Crystal & System & Theory & Remark & Result \\
\hline
B in place of one Cu atom 3.6 Å below the Cu(100) surface & - & BEEF-vdW on rescaled rev-vdW-DF2 geometries & the same calculation in rev-vdW-DF2 missed its lab check on pure metals & substitution energy of B for Cu (B referenced to gas-phase BH3 minus 3/2 H2, Cu to solid Cu) 1.03 eV; solute segregation energy (zero at the corresponding site 5.4 Å deep, negative where this site is more stable) -0.01 eV \\
substitutional Mo on one Al site 4.0 Å below the Al-terminated Al3Ta(110) surface & - & r2SCAN+rVV10 on rescaled rev-vdW-DF2 geometries & the same calculation in rev-vdW-DF2 missed its lab check on pure metals & substitution energy of Mo for Al relative to bulk Mo and bulk Al 1.54 eV \\
single Ru-for-Ta substitution 3.3 Å under the terminating Si plane of TaSi2(10-12) & - & rev-vdW-DF2 & this method missed its lab check on pure metals & substitution energy of Ru for Ta relative to bulk Ru and bulk Ta 0.46 eV; solute segregation energy (zero at the corresponding site 4.2 Å deep, negative where this site is more stable) -0.27 eV \\
S-doped stepped Ru(10-15) (one dopant atom on the Ru site 0.8 Å below the surface) & off-site relaxation of S & BEEF-vdW on rescaled rev-vdW-DF2 geometries & the same calculation in rev-vdW-DF2 missed its lab check on pure metals; metastable, as the impurity lies lower away from the site & substitution energy of S for Ru (S referenced to gas-phase H2S minus H2, Ru to solid Ru) -0.47 eV; solute segregation energy (zero at the corresponding site 3.9 Å deep, negative where this site is more stable) -2.37 eV \\
substitutional C at the Co site 4.3 Å below the Co/Si-terminated CoSi(100) surface & off-site relaxation of C & rev-vdW-DF2 & this method missed its lab check on pure metals; the clean slab may be magnetic; run without spin, though it may be magnetic & substitution energy E_sub with μ_C = E(CH4) − 2 E(H2) in the gas phase and μ_Co from FM bulk Co 5.44 eV \\
Ir(100) with one Ir atom 3.8 Å below the surface replaced by Mn & - & r2SCAN+rVV10 on rescaled rev-vdW-DF2 geometries & the same calculation in rev-vdW-DF2 missed its lab check on pure metals; the real surface reconstructs, unlike this one & ΔE_subst with atomic Mn(g) as source and Ir(s) as sink -4.24 eV \\
Nb(110) with one Nb atom 4.6 Å below the surface replaced by Cu & - & RPBE on rescaled rev-vdW-DF2 geometries & the same calculation in rev-vdW-DF2 missed its lab check on pure metals & substitution energy of Cu for Nb relative to bulk Cu and bulk Nb 0.38 eV \\
one I atom filling a single Si vacancy 2.5 Å beneath the Ni/Si-terminated (111) facet of NiSi & c > a > b cell setting & RPBE on rescaled rev-vdW-DF2 geometries & the same calculation in rev-vdW-DF2 missed its lab check on pure metals & formation energy of substitutional I on the Si site relative to HI(g) − 1/2 H2(g) and Si(s) 3.70 eV; solute segregation energy (zero at the corresponding site 4.9 Å deep, negative where this site is more stable) -0.19 eV \\
Si in place of one Al atom in the top plane of the Al-terminated γ-TiAl(110) surface & indices of the four-atom cell & rev-vdW-DF2 & this method missed its lab check on pure metals & substitution energy of Si for Al relative to bulk Si and bulk Al -0.40 eV; solute segregation energy (zero at the corresponding site 5.5 Å deep, negative where this site is more stable) -0.01 eV \\
C_Al in CoAl(110) (top surface layer, Al/Co-terminated) & off-site relaxation of C & r2SCAN+rVV10 on rescaled rev-vdW-DF2 geometries & the same calculation in rev-vdW-DF2 missed its lab check on pure metals; the slab may have a lower magnetic state; a host atom moved far off its site & C-on-Al formation energy E_form (chemical potentials: gas-phase CH4 − 2 H2 for C, elemental solid for Al) 4.44 eV; solute segregation energy (zero at the corresponding site 4.1 Å deep, negative where this site is more stable) -1.08 eV \\
Ga in place of one Ni atom 2.1 Å below the Al/Ni-terminated NiAl(110) surface & - & rev-vdW-DF2 & this method missed its lab check on pure metals & formation energy of substitutional Ga on the Ni site relative to GaH3(g) − 3/2 H2(g) and ferromagnetic Ni(s) -0.03 eV; solute segregation energy (zero at the corresponding site 4.2 Å deep, negative where this site is more stable) -0.46 eV \\
single Ge-for-Ru substitution 1.3 Å under the terminating Al plane of RuAl(100) & - & rev-vdW-DF2 & this method missed its lab check on pure metals; metastable, as the impurity lies lower away from the site & substitution energy of Ge for Ru relative to bulk Ge and bulk Ru 1.73 eV; solute segregation energy (zero at the corresponding site 4.3 Å deep, negative where this site is more stable) 0.85 eV \\